First-principles data

Formula & Symmetry & Case & Method & Remark & Result \\
\hline
bismuth indium selenide BiInSe3 & Pnma & (100) surface, 9.8 Å film & r2SCAN & - & ionization potential 6.28 eV \\
niobium tungsten molybdenum selenide NbWMoSe6 & Cm & - & HSE06+D3(BJ) & - & density of states within about 0.4 eV of the Fermi level 0.270 states/eV per atom \\
Sc2Ag2Al & Cmmm & - & r2SCAN & - & density of states within about 0.2 eV of the Fermi level 0.756 states/eV per atom \\
Y3Ir2NiAl3 intermetallic & P31m & - & MS-B86bl & - & density of states within about 0.4 eV of the Fermi level 0.612 states/eV per atom \\
La2ZnN2 & I4/mmm & O substituting for N, 1 in 10 & LDA & doubtful: it includes the strain energy of another functional's geometry & substitution energy -2.76 eV \\
indium gallium nitride InGaN2 & - & film with its surfaces parallel to the (100) planes, about 8 Å thick ({11-20} on the underlying hexagonal axes), with Sc for the outermost In & PBEsol & - & calculated smallest direct gap 1.321 eV \\
Ba3Sr4 intermetallic & I4/mmm & Ta substituting for Sr (Ta(Sr)) (next to 6 Ba and 8 Sr), 1 in 20 & PBEsol & - & density of states within about 0.4 eV of the Fermi level 1.502 states/eV per atom \\
manganese gallium germanide MnGaGe & I4/mmm & - & MACE-MPA-0 (machine-learned potential) & - & lowest optical phonon at the zone centre (negative if imaginary) 97.75 cm⁻¹ \\